CCSD(T)//PBE0-D3(BJ) gives the gas-phase reaction PH2(iBu) → PH + isobutane (remark: not checked against measurements) a reaction enthalpy at 298 K of 183.0 kJ/mol.
RPA@PBEsol//r2SCAN+rVV10 predicts that adsorption structure of WF6 on bare, non-hydroxylated m-ZrO2(-111) (molecular adsorption, coverage 0.75 nm⁻²) (remark: not checked against measurements; at best metastable, as a reacted form is lower in r2SCAN+rVV10) has an adsorption energy (negative if bound) of -2.42 eV.
LDA predicts that an NbOI2-type monolayer of NbOBr2 (at +1% biaxial strain, in a form with the cell's two metals shifted opposite ways, on the polar form's lattice) (remark: not checked against measurements) has an energy relative to the polar form of 3.38 meV per 8-atom cell.
transition-state theory on rev-vdW-DF2//r2SCAN+rVV10 gives the reaction HfCp(NMe2)3 → Hf(C5H5)(NMe2)2* + NMe2* (HfCp(NMe2)3 = (cyclopentadienyl)tris(dimethylamido)hafnium) at a full inhibitor layer of butylamine (bound by BuNH2 → C4H10N* + ½ H2; 6.1 per nm²) on clean W(110) surface (1.48 nm² periodic slab, gas held at 10 Pa) (remark: not checked against measurements; a surface atom is drawn up, over an unknown barrier; from a constrained structure, not a true saddle; with estimated vibrations) a log10 of the rate constant of the reaction from the adsorbed state in s⁻¹ (250 °C) of -95.6.
PBE0-D3(BJ) on r2SCAN+rVV10 geometries gives one Kr atom in densified amorphous SiO2 (remark: not checked against measurements; the glass is a bond-switching model) a barrier to permeation (highest point of the easiest path through the glass, relative to the free gas, median over 5 cells) of 3.10 eV and a barrier to diffusion (highest point of the easiest path through the glass, relative to the lowest site, median over 5 cells) of 2.80 eV.
LAK ΔSCF on r2SCAN geometries gives an In atom (neighbours O at 2.09, 2.18, 2.24, 2.26 and 2.33 Å; H at 1.87 Å; nearest metal In at 3.06 Å; 1.87 Å from the defect) at an O vacancy holding two H (charge 0; as two H on metals; the missing O was bonded to 3 In; nearest metals In at 2.0 Å, In at 2.4 Å, In at 2.5 Å, In at 2.6 Å and In at 3.1 Å) in amorphous mixed oxide of indium, gallium and zinc in the atomic proportions 5:1:6 (remark: not checked against measurements; a learned potential made the glass; includes a lasting rearrangement of the glass) a core-level In 3d binding-energy shift (relative to its element's mean in the defect-free film) of 0.09 eV.
ωB97X-D3(BJ) gives gaseous ZrCl(NMe2)2⁺ (singlet, cation of: chlorobis(dimethylamido)zirconium) a zero-point energy of 4.531 eV.
LDA gives a parallel bilayer of GaSe-type AlTe on InSe sliding from AbbA BccB to AbbA CaaC stacking (atomic planes listed from the bottom, A/B/C for anions, layers strained to share one in-plane unit cell) (remark: not checked against measurements; the LDA lacks long-range dispersion) an interlayer binding energy (in AbbA BccB stacking) of 10.11 meV/Å².
r2SCAN+rVV10 on rescaled rev-vdW-DF2 geometries gives Ru in place of one Ni atom 0.3 Å below the Ni/Si-terminated NiSi(111) surface (axes b < a < c) (remark: the same calculation in rev-vdW-DF2 missed its lab check on pure metals) a substitution energy (Ru taken from solid Ru, Ni returned to ferromagnetic solid Ni) of -0.11 eV and a segregation energy (from the like site 4.0 Å deep, negative if this site is favored) of -0.15 eV.
transition-state theory on optB88-vdW//r2SCAN+rVV10 gives tricarbonyl(cycloheptatriene)molybdenum adsorbed on a full inhibitor layer of bis(dimethylamino)dimethylsilane (bound by SiMe2(NMe2)2 → SiC6H17N2* + ½ H2; 2.0 per nm²), less one molecule per cell, on clean Mo(110) surface (A = 1.54 nm² per cell) (remark: not checked against measurements; the adsorbed molecule has taken so much charge that it has all but reacted; with estimated vibrations) a Arrhenius activation energy of molecular desorption (250 °C) of 5.25 eV, a log10 of the rate constant of molecular desorption in s⁻¹ (150 °C) of -41.2, a log10 of the rate constant of molecular desorption in s⁻¹ (250 °C) of -29.2 and a log10 of the rate constant of molecular desorption in s⁻¹ (350 °C) of -21.1.
HSE06 at r2SCAN's lattice gives an O interstitial next to a substitutional Te dopant in elemental silicon-I (charge 0, Cs symmetry, local vibrational mode: the highest of 2, an asymmetric Si-O-Si stretch) a harmonic wavenumber (64-site cell, one k-point) of 1123 cm-1.
HSE06-D3(BJ)//r2SCAN+rVV10 predicts that the etch step *OH + *OH → *O + H2O(g) (H2O forming from OH and a neighbouring OH; once the site has reacted with 2 HCl) on bare (0001) surface of α-Al2O3 (surface area of 1.37 nm² per cell) (remark: not checked against measurements; the initial surface may have a lower form) has a reaction energy (to the separated products) of 2.81 eV and a reaction energy (to the adsorbed products, before desorption) of 1.47 eV.
transition-state theory on r2SCAN+rVV10 gives the etch step (*Si)2GeCl2 → the surface without it + GeCl2(g) (GeCl2 leaving; once the site has reacted with 1 Cl2) on Si0.5Ge0.5(100) 2×1 with a single Cl bonded to each dimer atom (Ge site with initial d(Ge–Cl) = 2.14, 2.24 Å and d(Ge–Si) = 2.37, 2.46 Å, 1.22 nm² supercell) (remark: this method missed its lab check on barriers; a lower path may exist; includes the strain of a crowded layer; one random arrangement of the alloy) a log10 of the rate constant of crossing the barrier in s⁻¹ (25 °C) of -10.0, a log10 of the rate constant of crossing the barrier in s⁻¹ (250 °C) of 0.1 and a log10 of the rate constant of crossing the barrier in s⁻¹ (600 °C) of 5.4.
r2SCAN+rVV10 gives wurtzite Al0.75Sc0.25N co-doped with Zn on 8.33% of cation sites and O on 8.33% of anion sites (cell and ions relaxed to zero stress, single Al32Sc12Zn4N44O4 SQS cell) (remark: this method missed its lab check) an optical permittivity perpendicular to c of 4.79 and an optical permittivity along c of 4.98.
optB88-vdW//rev-vdW-DF2 gives CO2* → CO* + O* on Rh(111) with 6.0 × 10¹⁴ O atoms/cm² present beforehand (in-plane cell area 1.01 nm²) (remark: not checked against measurements) a reaction energy (each species adsorbed separately) of -0.01 eV.
PBEsol ΔSCF on HSE06 geometries predicts that an O atom (bonded to 1 Al at 1.84 Å and 2 Hf at 2.08 to 2.12 Å; 2.8 Å from the defect's centre; 1.7 Å into the amorphous HfO2 from the interface) at an O vacancy (charge +1; spin moment 1 μB; 3.1 Å into the amorphous HfO2 from the interface) in a stack of amorphous HfO2 on an amorphous Al2O3 substrate (remark: atoms' shifts narrowly missed their lab check; one small model of the interface; the mean of any spin-split line) has a core-level O 1s binding-energy shift (relative to the mean line inside the amorphous HfO2 without the defect) of 0.68 eV.